Computed values

Zn₂AlVN₄ [Pc, #7], Li substituting for Zn (Li_Zn) by the study of a defect (r²SCAN, against HSE06's band edges, with one trapped carrier's self-interaction removed) => ΔHf of the defect at EF = E_VBM + Eg/2 in its most favorable growth limit 0.91 eV
stannite Cu₂ZnSiS₄, interstitial H (Hᵢ) by the study of a defect (r²SCAN, against HSE06's band edges) => ΔHf of the defect at EF = E_VBM + Eg/2 in its most favorable growth limit 2.09 eV
normal spinel MgAl₂O₄, Mg antisite on the Al site (Mg_Al) by the study of a defect (r²SCAN, against HSE06's band edges, with one trapped carrier's self-interaction removed) => ΔHf of the defect at EF = E_VBM + Eg/2 in its most favorable growth limit -0.20 eV
Cd5SeS4 [I4/m], Cl on S's site by the study of a defect (r²SCAN, against HSE06's band edges) => ΔHf of the defect at EF = E_VBM + Eg/2 in its most favorable growth limit -1.00 eV